{"compound": "TiSc2O5", "space_group": "No. 36", "method": "HSE06 with spin-orbit coupling where it matters, over all directions", "electron effective mass m* [mₑ]": 2.93}
{"compound": "CaMg6HfB6O18", "space_group": "No. 148", "method": "r²SCAN", "net magnetic moment μ [μ_B/atom]": 0.00}
{"compound": "YAlTeO6", "space_group": "P-31c", "method": "HSE06", "theoretical minimum direct band gap [eV]": 5.76}
{"compound": "Cs2CdFeC6N6", "space_group": "No. 225", "method": "r²SCAN", "r2SCAN-calculated ε_inf": 2.81}
{"compound": "Rh10GeAs4", "space_group": "No. 166", "method": "r²SCAN", "mean atomic volume [A^3/atom]": 15.4}
{"compound": "Hf8Sn7O32C", "space_group": "No. 69", "method": "r²SCANh", "enthalpy of formation [eV atom⁻¹]": -2.58}
{"compound": "FeMg2BiO6", "space_group": "No. 146", "method": "r²SCAN+rVV10", "enthalpy of formation [eV atom⁻¹]": -1.98}
{"compound": "Pb4TlSe5", "space_group": "No. 139", "method": "r²SCAN+rVV10", "bulk modulus B_0 [GPa]": 52}
{"compound": "YCl2", "space_group": "No. 160", "method": "r²SCAN+D4", "theoretical band gap E_g [eV]": 0.39}
{"compound": "SnIn16Ge7Te32", "space_group": "No. 82", "method": "HSEsol", "theoretical band gap E_g [eV]": 0.87}
{"compound": "zinc-blende InP", "space_group": "No. 216", "system": "Pd incorporated on the In sublattice", "method": "r²SCAN+rVV10, against HSE06's band edges", "position of the defect's donor level below E_CBM [eV]": 1.01, "defect acceptor level above the valence band edge [eV]": 0.77, "depth of the defect's deepest level from the nearer band edge [eV]": 0.65}
{"compound": "Cu3Au-type Pt3Sc(111) slab", "method": "r²SCAN+rVV10", "workfunction [eV]": 4.94}
{"compound": "SiO2", "space_group": "No. 72", "system": "Bi incorporated on the Si sublattice", "method": "the study of a defect (r²SCAN, against HSE06's band edges, with one trapped carrier's self-interaction removed)", "defect formation energy at mid-gap under the most favorable growth conditions [eV]": 2.52}
{"compound": "NiHoGe3", "space_group": "No. 65", "method": "r²SCAN", "shear elastic modulus [GPa]": 68, "Young's modulus E [GPa]": 168}
{"compound": "trirutile Ta2CuO6(210) slab", "method": "r²SCAN", "remark": "may be polar", "surface energy per unit area [J/m^2]": 1.15}
{"compound": "Cd3IrLa3(110) slab", "space_group": "No. 227", "method": "r²SCAN", "surface energy per unit area [J/m^2]": 0.87}